MnFeSi(10-10) surface [P-62m, hexagonal], 21.8 Å thin film by PBEsol -> density of states within about 0.2 eV of the Fermi energy 0.788 states/eV per atom, degree of spin polarisation around EF 16.14 %, largest atomic spin magnetic moment 3.153 μB
PdAu2Zn6(100) surface [C2/m, monoclinic], 12.5 Å thin film by HSE06 -> density of states within about 0.2 eV of the Fermi energy 0.272 states/eV per atom
fluorite-type iron disilicide(110) surface, 7.6 Å thin film by r2SCAN+rVV10 -> density of states within about 0.2 eV of the Fermi energy 0.667 states/eV per atom
Sc3Au2Cu(110) surface [P4/mmm, tetragonal], 9.4 Å thin film by BLYP -> density of states within about 0.2 eV of the Fermi energy 0.924 states/eV per atom
Pd7Ni5, (100) surface slab, thickness t ≈ 11 Å by BEEF-vdW -> density of states within about 0.2 eV of the Fermi energy 1.504 states/eV per atom, degree of spin polarisation around EF -70.82 %, largest atomic spin magnetic moment 0.856 μB
Y6GaTe5(010) surface [C2/m, monoclinic], 19.2 Å thin film by r2SCAN -> density of states within about 0.2 eV of the Fermi energy 0.522 states/eV per atom
Ce2Ru2Al, (010) film, about 10 Å thick by HSE12s -> density of states within about 0.2 eV of the Fermi energy 0.844 states/eV per atom
Ti2NSb [P6_3/mmc, hexagonal] by r2SCAN+SOC -> density of states within about 0.2 eV of the Fermi energy 0.484 states/eV per atom
Cd2OSe [Cmc2_1, orthorhombic] by r2SCAN -> density of states within about 0.2 eV of the Fermi energy 0.046 states/eV per atom
Fe2Pd3Ni, (100) surface slab, ~12 Å thick ({112} of the parent tetragonal lattice), outermost Fe replaced by Co by r2SCAN (remark: doubtful: the cell isn't fully relaxed) -> density of states within about 0.2 eV of the Fermi energy 0.632 states/eV per atom, degree of spin polarisation around EF -64.81 %, largest atomic spin magnetic moment 3.444 μB
Fe5NiAl6(010) surface [Cmmm, orthorhombic], 6.0 Å thin film by HSE06 -> density of states within about 0.2 eV of the Fermi energy 0.235 states/eV per atom, degree of spin polarisation around EF 36.78 %, largest atomic spin magnetic moment 2.772 μB
Rh3Ni [Pm-3m, cubic] by HSE06 -> density of states within about 0.2 eV of the Fermi energy 0.678 states/eV per atom, degree of spin polarisation around EF -31.56 %, largest atomic spin magnetic moment 1.159 μB